{"formula": "gaseous CF3CH2OH", "case": "name: 2,2,2-trifluoroethanol", "xc": "binary-encounter-Bethe (BEB) theory on Hartree-Fock orbitals with an ωB97M-V threshold", "remark": "not checked against measurements", "total electron-impact ionization cross section at 12 eV [Å²]": 0.0179, "total electron-impact ionization cross section at 15 eV [Å²]": 0.214, "total electron-impact ionization cross section at 20 eV [Å²]": 0.956, "total electron-impact ionization cross section at 30 eV [Å²]": 3.33, "total electron-impact ionization cross section at 50 eV [Å²]": 6.20, "total electron-impact ionization cross section at 70 eV [Å²]": 7.44}
{"formula": "gaseous POCl2", "case": "name: dichlorooxophosphorus", "xc": "binary-encounter-Bethe (BEB) theory on Hartree-Fock orbitals with an ωB97M-V threshold", "remark": "not checked against measurements", "total electron-impact ionization cross section at 12 eV [Å²]": 0.130, "total electron-impact ionization cross section at 15 eV [Å²]": 0.680, "total electron-impact ionization cross section at 20 eV [Å²]": 2.71, "total electron-impact ionization cross section at 30 eV [Å²]": 5.90, "total electron-impact ionization cross section at 50 eV [Å²]": 8.73, "total electron-impact ionization cross section at 70 eV [Å²]": 9.46}
{"formula": "gaseous TaF5(C2H4)", "case": "name: (ethylene)pentafluorotantalum", "xc": "binary-encounter-Bethe (BEB) theory on Hartree-Fock orbitals with an ωB97M-V threshold", "remark": "not checked against measurements; Hartree-Fock's electronic state may differ from DFT's", "total electron-impact ionization cross section at 12 eV [Å²]": 0.00739, "total electron-impact ionization cross section at 15 eV [Å²]": 0.273, "total electron-impact ionization cross section at 20 eV [Å²]": 1.39, "total electron-impact ionization cross section at 30 eV [Å²]": 5.22, "total electron-impact ionization cross section at 50 eV [Å²]": 9.40, "total electron-impact ionization cross section at 70 eV [Å²]": 11.2}
{"formula": "gaseous YCl3(NH3)", "case": "name: amminetrichloroyttrium", "xc": "binary-encounter-Bethe (BEB) theory on Hartree-Fock orbitals with an ωB97M-V threshold", "remark": "not checked against measurements; Hartree-Fock's electronic state may differ from DFT's", "total electron-impact ionization cross section at 12 eV [Å²]": 0.125, "total electron-impact ionization cross section at 15 eV [Å²]": 2.46, "total electron-impact ionization cross section at 20 eV [Å²]": 6.38, "total electron-impact ionization cross section at 30 eV [Å²]": 11.4, "total electron-impact ionization cross section at 50 eV [Å²]": 15.3, "total electron-impact ionization cross section at 70 eV [Å²]": 16.1}
{"formula": "gaseous Ga(SiCl3)Cl2", "case": "name: dichloro(trichlorosilyl)gallium", "xc": "binary-encounter-Bethe (BEB) theory on Hartree-Fock orbitals with an ωB97M-V threshold", "remark": "not checked against measurements", "total electron-impact ionization cross section at 12 eV [Å²]": 0.185, "total electron-impact ionization cross section at 15 eV [Å²]": 1.77, "total electron-impact ionization cross section at 20 eV [Å²]": 6.53, "total electron-impact ionization cross section at 30 eV [Å²]": 13.1, "total electron-impact ionization cross section at 50 eV [Å²]": 18.4, "total electron-impact ionization cross section at 70 eV [Å²]": 19.5}
{"formula": "gaseous RuOCl2", "case": "name: dichlorooxoruthenium", "xc": "binary-encounter-Bethe (BEB) theory on Hartree-Fock orbitals with an ωB97M-V threshold", "remark": "not checked against measurements; Hartree-Fock's electronic state may differ from DFT's; a ground state's spin is unsure", "total electron-impact ionization cross section at 12 eV [Å²]": 0.120, "total electron-impact ionization cross section at 15 eV [Å²]": 1.09, "total electron-impact ionization cross section at 20 eV [Å²]": 3.53, "total electron-impact ionization cross section at 30 eV [Å²]": 7.10, "total electron-impact ionization cross section at 50 eV [Å²]": 10.2, "total electron-impact ionization cross section at 70 eV [Å²]": 11.0}
{"formula": "gaseous Al(CH2SiMe3)Cl2", "case": "name: dichloro(trimethylsilylmethyl)aluminium", "xc": "binary-encounter-Bethe (BEB) theory on Hartree-Fock orbitals with an ωB97M-V threshold", "remark": "not checked against measurements", "total electron-impact ionization cross section at 12 eV [Å²]": 0.300, "total electron-impact ionization cross section at 15 eV [Å²]": 2.33, "total electron-impact ionization cross section at 20 eV [Å²]": 7.90, "total electron-impact ionization cross section at 30 eV [Å²]": 15.5, "total electron-impact ionization cross section at 50 eV [Å²]": 21.6, "total electron-impact ionization cross section at 70 eV [Å²]": 22.7}
{"formula": "gaseous GeMe3Cl", "case": "name: chlorotrimethylgermane", "xc": "binary-encounter-Bethe (BEB) theory on Hartree-Fock orbitals with an ωB97M-V threshold", "remark": "not checked against measurements", "total electron-impact ionization cross section at 12 eV [Å²]": 0.476, "total electron-impact ionization cross section at 15 eV [Å²]": 1.91, "total electron-impact ionization cross section at 20 eV [Å²]": 5.57, "total electron-impact ionization cross section at 30 eV [Å²]": 10.7, "total electron-impact ionization cross section at 50 eV [Å²]": 14.7, "total electron-impact ionization cross section at 70 eV [Å²]": 15.3}
{"formula": "gaseous AlH(OH)2", "case": "name: hydridodihydroxoaluminium", "xc": "binary-encounter-Bethe (BEB) theory on Hartree-Fock orbitals with an ωB97M-V threshold", "remark": "not checked against measurements", "total electron-impact ionization cross section at 12 eV [Å²]": 0.0307, "total electron-impact ionization cross section at 15 eV [Å²]": 0.520, "total electron-impact ionization cross section at 20 eV [Å²]": 1.88, "total electron-impact ionization cross section at 30 eV [Å²]": 3.98, "total electron-impact ionization cross section at 50 eV [Å²]": 5.81, "total electron-impact ionization cross section at 70 eV [Å²]": 6.34}
{"formula": "gaseous MnO(OH)2", "case": "name: dihydroxooxomanganese", "xc": "binary-encounter-Bethe (BEB) theory on Hartree-Fock orbitals with an ωB97M-V threshold", "remark": "not checked against measurements; its ionization threshold is unsure; Hartree-Fock's electronic state may differ from DFT's", "total electron-impact ionization cross section at 12 eV [Å²]": 0.0569, "total electron-impact ionization cross section at 15 eV [Å²]": 0.372, "total electron-impact ionization cross section at 20 eV [Å²]": 1.57, "total electron-impact ionization cross section at 30 eV [Å²]": 3.82, "total electron-impact ionization cross section at 50 eV [Å²]": 6.13, "total electron-impact ionization cross section at 70 eV [Å²]": 7.03}
{"formula": "gaseous MoF5(SMe)", "case": "name: pentafluoro(methanethiolato)molybdenum", "xc": "binary-encounter-Bethe (BEB) theory on Hartree-Fock orbitals with an ωB97M-V threshold", "remark": "not checked against measurements; Hartree-Fock's electronic state may differ from DFT's", "total electron-impact ionization cross section at 12 eV [Å²]": 0.185, "total electron-impact ionization cross section at 15 eV [Å²]": 0.713, "total electron-impact ionization cross section at 20 eV [Å²]": 2.22, "total electron-impact ionization cross section at 30 eV [Å²]": 6.35, "total electron-impact ionization cross section at 50 eV [Å²]": 10.8, "total electron-impact ionization cross section at 70 eV [Å²]": 12.5}
{"formula": "gaseous nPrCOOH", "case": "name: butyric acid", "xc": "binary-encounter-Bethe (BEB) theory on Hartree-Fock orbitals with an ωB97M-V threshold", "remark": "not checked against measurements", "total electron-impact ionization cross section at 12 eV [Å²]": 0.113, "total electron-impact ionization cross section at 15 eV [Å²]": 0.759, "total electron-impact ionization cross section at 20 eV [Å²]": 2.99, "total electron-impact ionization cross section at 30 eV [Å²]": 6.99, "total electron-impact ionization cross section at 50 eV [Å²]": 10.8, "total electron-impact ionization cross section at 70 eV [Å²]": 12.0}
{"formula": "gaseous SnH3Br", "case": "name: bromotrihydridotin", "xc": "binary-encounter-Bethe (BEB) theory on Hartree-Fock orbitals with an ωB97M-V threshold", "remark": "not checked against measurements", "total electron-impact ionization cross section at 12 eV [Å²]": 0.553, "total electron-impact ionization cross section at 15 eV [Å²]": 2.15, "total electron-impact ionization cross section at 20 eV [Å²]": 4.69, "total electron-impact ionization cross section at 30 eV [Å²]": 7.67, "total electron-impact ionization cross section at 50 eV [Å²]": 9.39, "total electron-impact ionization cross section at 70 eV [Å²]": 9.33}
{"formula": "gaseous MnBr3", "case": "name: manganese tribromide", "xc": "binary-encounter-Bethe (BEB) theory on Hartree-Fock orbitals with an ωB97M-V threshold", "remark": "not checked against measurements; its ionization threshold is unsure; Hartree-Fock's electronic state may differ from DFT's", "total electron-impact ionization cross section at 12 eV [Å²]": 0.647, "total electron-impact ionization cross section at 15 eV [Å²]": 2.87, "total electron-impact ionization cross section at 20 eV [Å²]": 6.39, "total electron-impact ionization cross section at 30 eV [Å²]": 10.7, "total electron-impact ionization cross section at 50 eV [Å²]": 13.8, "total electron-impact ionization cross section at 70 eV [Å²]": 14.1}
{"formula": "gaseous CrO2Me2", "case": "name: dimethyldioxochromium", "xc": "binary-encounter-Bethe (BEB) theory on Hartree-Fock orbitals with an ωB97M-V threshold", "remark": "not checked against measurements; its ionization threshold is unsure; Hartree-Fock's electronic state may differ from DFT's", "total electron-impact ionization cross section at 12 eV [Å²]": 0.134, "total electron-impact ionization cross section at 15 eV [Å²]": 0.795, "total electron-impact ionization cross section at 20 eV [Å²]": 2.91, "total electron-impact ionization cross section at 30 eV [Å²]": 6.46, "total electron-impact ionization cross section at 50 eV [Å²]": 9.85, "total electron-impact ionization cross section at 70 eV [Å²]": 10.9}
{"formula": "gaseous H2CN", "case": "name: methaniminyl radical", "xc": "binary-encounter-Bethe (BEB) theory on Hartree-Fock orbitals with an ωB97M-V threshold", "remark": "not checked against measurements", "total electron-impact ionization cross section at 12 eV [Å²]": 0.0741, "total electron-impact ionization cross section at 15 eV [Å²]": 0.358, "total electron-impact ionization cross section at 20 eV [Å²]": 1.10, "total electron-impact ionization cross section at 30 eV [Å²]": 2.40, "total electron-impact ionization cross section at 50 eV [Å²]": 3.61, "total electron-impact ionization cross section at 70 eV [Å²]": 3.95}
{"formula": "gaseous SOF", "case": "name: fluorooxosulfur", "xc": "binary-encounter-Bethe (BEB) theory on Hartree-Fock orbitals with an ωB97M-V threshold", "remark": "not checked against measurements", "total electron-impact ionization cross section at 12 eV [Å²]": 0.109, "total electron-impact ionization cross section at 15 eV [Å²]": 0.316, "total electron-impact ionization cross section at 20 eV [Å²]": 0.967, "total electron-impact ionization cross section at 30 eV [Å²]": 2.48, "total electron-impact ionization cross section at 50 eV [Å²]": 4.07, "total electron-impact ionization cross section at 70 eV [Å²]": 4.68}
{"formula": "gaseous SF2", "case": "name: sulfur difluoride", "xc": "binary-encounter-Bethe (BEB) theory on Hartree-Fock orbitals with an ωB97M-V threshold", "remark": "not checked against measurements", "total electron-impact ionization cross section at 12 eV [Å²]": 0.207, "total electron-impact ionization cross section at 15 eV [Å²]": 0.549, "total electron-impact ionization cross section at 20 eV [Å²]": 1.12, "total electron-impact ionization cross section at 30 eV [Å²]": 2.56, "total electron-impact ionization cross section at 50 eV [Å²]": 4.09, "total electron-impact ionization cross section at 70 eV [Å²]": 4.67}
{"formula": "gaseous CuF(NH2)", "case": "name: amidofluorocopper", "xc": "binary-encounter-Bethe (BEB) theory on Hartree-Fock orbitals with an ωB97M-V threshold", "remark": "not checked against measurements; Hartree-Fock's electronic state may differ from DFT's", "total electron-impact ionization cross section at 12 eV [Å²]": 0.0538, "total electron-impact ionization cross section at 15 eV [Å²]": 0.354, "total electron-impact ionization cross section at 20 eV [Å²]": 1.25, "total electron-impact ionization cross section at 30 eV [Å²]": 2.93, "total electron-impact ionization cross section at 50 eV [Å²]": 4.81, "total electron-impact ionization cross section at 70 eV [Å²]": 5.66}
{"formula": "gaseous AlHMe2", "case": "name: hydridodimethylaluminium (DMAH)", "xc": "binary-encounter-Bethe (BEB) theory on Hartree-Fock orbitals with an ωB97M-V threshold", "remark": "not checked against measurements", "total electron-impact ionization cross section at 12 eV [Å²]": 0.412, "total electron-impact ionization cross section at 15 eV [Å²]": 1.36, "total electron-impact ionization cross section at 20 eV [Å²]": 3.90, "total electron-impact ionization cross section at 30 eV [Å²]": 7.09, "total electron-impact ionization cross section at 50 eV [Å²]": 9.37, "total electron-impact ionization cross section at 70 eV [Å²]": 9.64}
{"formula": "gaseous MeCHO", "case": "name: acetaldehyde", "xc": "binary-encounter-Bethe (BEB) theory on Hartree-Fock orbitals with an ωB97M-V threshold", "remark": "not checked against measurements", "total electron-impact ionization cross section at 12 eV [Å²]": 0.163, "total electron-impact ionization cross section at 15 eV [Å²]": 0.485, "total electron-impact ionization cross section at 20 eV [Å²]": 1.56, "total electron-impact ionization cross section at 30 eV [Å²]": 3.58, "total electron-impact ionization cross section at 50 eV [Å²]": 5.50, "total electron-impact ionization cross section at 70 eV [Å²]": 6.09}
{"formula": "gaseous TaCl4(OSiMe3)", "case": "name: tetrachloro(trimethylsiloxo)tantalum", "xc": "binary-encounter-Bethe (BEB) theory on Hartree-Fock orbitals with an ωB97M-V threshold", "remark": "not checked against measurements; Hartree-Fock's electronic state may differ from DFT's", "total electron-impact ionization cross section at 12 eV [Å²]": 0.169, "total electron-impact ionization cross section at 15 eV [Å²]": 2.23, "total electron-impact ionization cross section at 20 eV [Å²]": 8.78, "total electron-impact ionization cross section at 30 eV [Å²]": 18.1, "total electron-impact ionization cross section at 50 eV [Å²]": 25.8, "total electron-impact ionization cross section at 70 eV [Å²]": 27.5}
{"formula": "gaseous TiMeCl3", "case": "name: trichloro(methyl)titanium", "xc": "binary-encounter-Bethe (BEB) theory on Hartree-Fock orbitals with an ωB97M-V threshold", "remark": "not checked against measurements; Hartree-Fock's electronic state may differ from DFT's", "total electron-impact ionization cross section at 12 eV [Å²]": 0.233, "total electron-impact ionization cross section at 15 eV [Å²]": 1.56, "total electron-impact ionization cross section at 20 eV [Å²]": 5.33, "total electron-impact ionization cross section at 30 eV [Å²]": 10.3, "total electron-impact ionization cross section at 50 eV [Å²]": 14.3, "total electron-impact ionization cross section at 70 eV [Å²]": 15.1}
{"formula": "gaseous MoO2Cl2(OMe2)", "case": "name: dichloro(dimethyl ether)dioxomolybdenum", "xc": "binary-encounter-Bethe (BEB) theory on Hartree-Fock orbitals with an ωB97M-V threshold", "remark": "not checked against measurements; Hartree-Fock's electronic state may differ from DFT's", "total electron-impact ionization cross section at 12 eV [Å²]": 0.107, "total electron-impact ionization cross section at 15 eV [Å²]": 1.14, "total electron-impact ionization cross section at 20 eV [Å²]": 4.78, "total electron-impact ionization cross section at 30 eV [Å²]": 10.8, "total electron-impact ionization cross section at 50 eV [Å²]": 16.5, "total electron-impact ionization cross section at 70 eV [Å²]": 18.2}
{"formula": "gaseous ZrCl3(OCH2CF3)", "case": "name: trichloro(2,2,2-trifluoroethoxo)zirconium", "xc": "binary-encounter-Bethe (BEB) theory on Hartree-Fock orbitals with an ωB97M-V threshold", "remark": "not checked against measurements; Hartree-Fock's electronic state may differ from DFT's", "total electron-impact ionization cross section at 12 eV [Å²]": 0.0336, "total electron-impact ionization cross section at 15 eV [Å²]": 1.18, "total electron-impact ionization cross section at 20 eV [Å²]": 4.89, "total electron-impact ionization cross section at 30 eV [Å²]": 11.0, "total electron-impact ionization cross section at 50 eV [Å²]": 16.9, "total electron-impact ionization cross section at 70 eV [Å²]": 18.8}
{"formula": "gaseous CH2=CHCN", "case": "name: acrylonitrile", "xc": "binary-encounter-Bethe (BEB) theory on Hartree-Fock orbitals with an ωB97M-V threshold", "remark": "not checked against measurements", "total electron-impact ionization cross section at 12 eV [Å²]": 0.124, "total electron-impact ionization cross section at 15 eV [Å²]": 0.632, "total electron-impact ionization cross section at 20 eV [Å²]": 2.05, "total electron-impact ionization cross section at 30 eV [Å²]": 4.44, "total electron-impact ionization cross section at 50 eV [Å²]": 6.64, "total electron-impact ionization cross section at 70 eV [Å²]": 7.24}
{"formula": "gaseous AlCl3(PMe3)", "case": "name: trichloro(trimethylphosphine)aluminium", "xc": "binary-encounter-Bethe (BEB) theory on Hartree-Fock orbitals with an ωB97M-V threshold", "remark": "not checked against measurements", "total electron-impact ionization cross section at 12 eV [Å²]": 0.363, "total electron-impact ionization cross section at 15 eV [Å²]": 2.75, "total electron-impact ionization cross section at 20 eV [Å²]": 8.18, "total electron-impact ionization cross section at 30 eV [Å²]": 15.9, "total electron-impact ionization cross section at 50 eV [Å²]": 22.1, "total electron-impact ionization cross section at 70 eV [Å²]": 23.2}
{"formula": "gaseous HfF4(C2H4)", "case": "name: (ethylene)tetrafluorohafnium", "xc": "binary-encounter-Bethe (BEB) theory on Hartree-Fock orbitals with an ωB97M-V threshold", "remark": "not checked against measurements; Hartree-Fock's electronic state may differ from DFT's", "total electron-impact ionization cross section at 12 eV [Å²]": 0.0261, "total electron-impact ionization cross section at 15 eV [Å²]": 0.311, "total electron-impact ionization cross section at 20 eV [Å²]": 1.64, "total electron-impact ionization cross section at 30 eV [Å²]": 5.23, "total electron-impact ionization cross section at 50 eV [Å²]": 9.00, "total electron-impact ionization cross section at 70 eV [Å²]": 10.6}
{"formula": "gaseous CF3", "case": "name: trifluoromethyl radical", "xc": "binary-encounter-Bethe (BEB) theory on Hartree-Fock orbitals with an ωB97M-V threshold", "remark": "not checked against measurements", "total electron-impact ionization cross section at 12 eV [Å²]": 0.0319, "total electron-impact ionization cross section at 15 eV [Å²]": 0.127, "total electron-impact ionization cross section at 20 eV [Å²]": 0.329, "total electron-impact ionization cross section at 30 eV [Å²]": 1.49, "total electron-impact ionization cross section at 50 eV [Å²]": 3.07, "total electron-impact ionization cross section at 70 eV [Å²]": 3.84}
{"formula": "gaseous AlH2(vinyl)", "case": "name: dihydrido(vinyl)aluminium", "xc": "binary-encounter-Bethe (BEB) theory on Hartree-Fock orbitals with an ωB97M-V threshold", "remark": "not checked against measurements", "total electron-impact ionization cross section at 12 eV [Å²]": 0.360, "total electron-impact ionization cross section at 15 eV [Å²]": 1.57, "total electron-impact ionization cross section at 20 eV [Å²]": 3.70, "total electron-impact ionization cross section at 30 eV [Å²]": 6.53, "total electron-impact ionization cross section at 50 eV [Å²]": 8.48, "total electron-impact ionization cross section at 70 eV [Å²]": 8.68}
{"formula": "gaseous WH2Cl4", "case": "name: tetrachlorodihydridotungsten", "xc": "binary-encounter-Bethe (BEB) theory on Hartree-Fock orbitals with an ωB97M-V threshold", "remark": "not checked against measurements; Hartree-Fock's electronic state may differ from DFT's", "total electron-impact ionization cross section at 12 eV [Å²]": 0.212, "total electron-impact ionization cross section at 15 eV [Å²]": 1.56, "total electron-impact ionization cross section at 20 eV [Å²]": 5.69, "total electron-impact ionization cross section at 30 eV [Å²]": 11.3, "total electron-impact ionization cross section at 50 eV [Å²]": 15.9, "total electron-impact ionization cross section at 70 eV [Å²]": 16.7}
{"formula": "gaseous BH2Me", "case": "name: methylborane", "xc": "binary-encounter-Bethe (BEB) theory on Hartree-Fock orbitals with an ωB97M-V threshold", "remark": "not checked against measurements", "total electron-impact ionization cross section at 12 eV [Å²]": 0.0114, "total electron-impact ionization cross section at 15 eV [Å²]": 0.495, "total electron-impact ionization cross section at 20 eV [Å²]": 1.86, "total electron-impact ionization cross section at 30 eV [Å²]": 3.86, "total electron-impact ionization cross section at 50 eV [Å²]": 5.41, "total electron-impact ionization cross section at 70 eV [Å²]": 5.68}